{"formula": "Au3Cu", "sg": "Pmmn", "case": "+1.6% biaxial strain in the (001) plane", "xc": "EAM (force field)", "strain energy [meV per atom]": 3.199, "average in-plane stress (σxx + σyy)/2 (tensile > 0) [GPa]": 2.153}